Calculated properties

TiAgAl2 in No. 119 / DFT-PBEsol / elastic Debye temperature: 413.9 K
BaCaCuN in No. 63 / DFT-PBEsol / elastic Debye temperature: 271.8 K
ordered Zn2MgIn0.25Ga0.75 in No. 2 / PET-OMAD-S (machine-learned potential) / elastic Debye temperature: 190.6 K
Pt5In3 in No. 55 / PET-OMat-S (machine-learned potential) / elastic Debye temperature: 224.4 K
Sr2GeAsSb in No. 2 / DFT-PBEsol (remark: doubtful: it relaxed to a cell whose proportions differ from the given one's by over 8%) / elastic Debye temperature: 128.2 K
MoIr6Ga in No. 123 / hybrid DFT (HSE06) / elastic Debye temperature: 434.8 K
ordered Hf0.25Zr0.75PdGe in No. 6 / DFT (r2SCAN) / elastic Debye temperature: 380.0 K
CuIrIn4 in No. 123 / PET-MAD-S 1.6 (machine-learned potential) / elastic Debye temperature: 209.2 K
V3FeN in No. 63 / DFT-PBEsol / elastic Debye temperature: 554.4 K
CaZrP2 in R3m / DFT-PBEsol / elastic Debye temperature: 418.1 K
Zr7ScPb8 in Cm / PET-OMAD-S (machine-learned potential) / elastic Debye temperature: 197.3 K
Ag2HPS4 in No. 1 / DFT-PBEsol / elastic Debye temperature: 195.2 K
Au2CuAgS8 in No. 3 / PET-OMat-S (machine-learned potential) / elastic Debye temperature: 223.9 K
Na5HCl4 in No. 166 / DFT-PBEsol / elastic Debye temperature: 310.0 K
ordered AgInS0.5TeSe0.5 in No. 5 / hybrid DFT (HSE06) / elastic Debye temperature: 175.4 K
ZrMn6AlInSn4 in P-6m2 / PET-OMat-S (machine-learned potential) / elastic Debye temperature: 370.4 K
AlInV2O8 in C2/m / DFT (r2SCAN) / elastic Debye temperature: 536.1 K
Ca2PoTe in No. 123 / hybrid DFT (HSE06) / elastic Debye temperature: 220.0 K
RbNaCdO2 in No. 15 / DFT-PBEsol / elastic Debye temperature: 184.5 K
Ga5NP4 in No. 44 / GFN1-xTB (tight binding) / elastic Debye temperature: 384.6 K
ordered Na0.875Li0.125O in No. 12 / SevenNet-l3i5 (machine-learned potential) / elastic Debye temperature: 412.1 K
TiNb2Ge6 in C222 / DFT (r2SCAN) / elastic Debye temperature: 502.4 K
K2RbAuBr2 in No. 44 / DFT (r2SCAN) / elastic Debye temperature: 136.7 K
AlB2SbAs2 in No. 8 / DFT-PBEsol / elastic Debye temperature: 411.4 K